According to DFT (r2SCAN), recoil-free γ-ray resonance absorption by tin-119 in Sr2Au5Sn3 [Ibam, orthorhombic] has a mean isomer shift against CaSnO3 or SnO2 of 1.89 mm/s.
At the r2SCAN+U shifted to the HSE06 gap level, cobalt(II) pyroarsenate [Cm, monoclinic] shows an onset of direct absorption at 1 per μm of 4.19 eV, a calculated onset above band gap of 0.40 eV, an onset of direct absorption at 10 per μm of 5.25 eV, a direct absorption at 589 nm of 0.00 per μm and an efficiency of an ideal solar cell 0.5 μm thick by direct absorption of 0.1 %.
According to r2SCAN+rVV10, Ge2As2Te5 [P-3m1, trigonal] has an electron mass (in the ab plane) of 0.067 m_e and an electron mass (along c) of 0.31 m_e.
According to hybrid DFT (HSE06), perovskite gadolinium scandium oxide has a calculated least direct gap of 6.19 eV.
At the DFT (r2SCAN) level, Zr5AuBi3 [P63/mcm, hexagonal] shows a resistivity times mean free path along worst axis of 42.4 ×10⁻¹⁶ Ω m².
At the DFT (r2SCAN) level, Lu2MoO6 [I41/acd, tetragonal] shows a mean Bader charge (Lu) of 2.24 e, a mean Bader charge (Mo) of 2.78 e and a mean Bader charge (O) of -1.21 e.
According to DFT (r2SCAN), V5W4Mn [P4/mmm, tetragonal] has a permittivity at 633 nm (ε1) of 0.16 and a permittivity at 633 nm (ε2) of 25.
According to DFT (r2SCAN), Gd2PtAl6Si4 [R-3m] has a permittivity at 633 nm (ε1) of 7.1 and a permittivity at 633 nm (ε2) of 23.
At the hybrid DFT (HSE06) level, Sr3CaSb2 [Immm, orthorhombic] shows a calculated least direct gap of 0.30 eV, a calculated band gap with spin-orbit coupling of 0.29 eV and a calculated least direct gap with spin-orbit coupling of 0.30 eV.
According to DFT (r2SCAN), HfCuAu4 [C2/m, monoclinic] has a states at the Fermi level of 0.46 per eV per atom.
At the r2SCAN+rVV10 level, EuOI [P4/nmm] shows a plasma frequency of 1.08 eV, a rms Fermi velocity of 1.28 ×10⁵ m/s, a resistivity times mean free path of 65.2 ×10⁻¹⁶ Ω m², a lowest plasma frequency of 0.60 eV, a highest plasma frequency of 1.26 eV and a resistivity times mean free path along best axis of 50.6 ×10⁻¹⁶ Ω m².
According to DFT (r2SCAN), Sc2TaAg [P4/mmm, tetragonal] has an interband ε2 (0.5 eV) of 53, an interband ε2 (0.75 eV) of 35, an interband ε2 (1 eV) of 32, an interband ε2 (1.25 eV) of 35, an interband ε2 (1.5 eV) of 28 and an interband ε2 (2 eV) of 18.
According to DFT (r2SCAN), Sn3GeO8 [Immm, orthorhombic] has a gap slope with pressure of 50.5 meV/GPa, a calculated gap slope with log volume of -10.5 eV, a calculated least direct gap slope with log volume of -10.5 eV and a hydrostatic bulk modulus of 208 GPa.
At the DFT (r2SCAN) level, V7Ga [I4/mmm, tetragonal] shows a reflectance (450 nm) of 49 %, a reflectance (550 nm) of 51 %, a reflectance (633 nm) of 56 % and a reflectance (650 nm) of 57 %.
According to DFT (r2SCAN), K3Ca2NbO6 [C2/m, monoclinic] has an energy above hull of 15 meV/atom, a cohesive energy of 5.17 eV/atom and a density of 3.58 g/cm³.
According to r2SCAN+U, Tl3CeBr6 [P21/c, monoclinic] has an electron density of states mass of 24 m_e, an effective density of conduction states at 300 K of 2.9e+21 per cm³, a distance to the next conduction band of its spin of 0.00 eV, a distance to the conduction bottom of the other spin of 0.81 eV, a hole density of states mass of 21 m_e and an effective density of valence states at 300 K of 2.5e+21 per cm³.